DFT results

crystal; symmetry; system; method; remark; result
YAsTe; P4/nmm; neutral As-on-Te antisite (As_Te), 48-atom supercell, elemental reference states; DFT (PBEsol); doubtful: the cells may differ in a second way, such as a distortion that only some of them made, so their differences needn't come from the stated change; ΔE_f 1.02 eV
wurtzite MgTe; -; As incorporated on the Mg sublattice (As_Mg), substituted fraction x = 1/18; EV93; -; "net magnetic moment of the simulation cell (spin only) 0.993 μ_B; maximum atom-resolved spin moment 0.338 μ_B"
CrPt2Ni; P4/mmm; Mn incorporated on the Cr sublattice (Mn_Cr), substituted fraction x = 1/8; GAM; -; "average DOS within approximately ±0.4 eV of the Fermi level 1.288 states/eV per atom; spin polarization near the Fermi level 26.37 %; net magnetic moment of the simulation cell (spin only) 29.89 μ_B; maximum atom-resolved spin moment 3.880 μ_B"
Pb5CdS6; P-3m1; (10-10) face, 7.1 Å thick film; hybrid DFT (HSE06); -; theoretical E_g^dir 1.582 eV
Cd4ZnSe2Te3; C2; I substituting for Te (site 3 of 3), 1 in 9; r2SCAN+D3(BJ); doubtful: it includes the strain energy of another functional's geometry; substitution energy 0.92 eV
Mg2Cd3S5; Imm2; (010) surface, 10.2 Å film; HISS+SOC; -; valence band maximum below the vacuum level 6.86 eV
Ca3Ir4Sn4; I-42m; Cd incorporated on the Sn sublattice (Cd_Sn), substituted fraction x = 1/12; BEEF-vdW; -; average DOS within approximately ±0.4 eV of the Fermi level 0.493 states/eV per atom
Al6C3N2; R-3m; Pt incorporated on the Al sublattice (Pt_Al) (next to 1 C and 3 N), substituted fraction x = 1/24; SCAN+rVV10; doubtful: the moment doesn't fit the electron count, so bands are partly filled on this k-mesh; theoretical gap between the highest occupied and lowest unoccupied levels 0.000 eV
CaPtGe; P2_13; -; DFT (PBEsol); -; lattice parameter a 6.432 Å
Zr2RuRh; Amm2; -; optPBE-vdW; -; enthalpy of formation -0.71 eV per atom
Au8Ag3Al2; Cmmm; (010) face, 14.9 Å thick film; DFT (PBEsol); -; specific surface energy 1.21 J m⁻²
LiAlP2S6; C2/c; -; HSE06+D3; -; average interlayer distance d 5.958 Å